Computed values

Ru₂InPb₃ in #69 by GAM (remark: doubtful: the cell and its end members may not have kept one structure) -> mixing energy relative to RuIn₂ and RuPb₂ in the P4/mmm structure 15.87 meV/atom